Calculated properties

LuOs2Be3 [P6/mmm] by DFT (r2SCAN) → ρ_calc 12.07 g/cm^3, E_coh 5.55 eV atom⁻¹, density of states at the Fermi energy 0.49 per eV per atom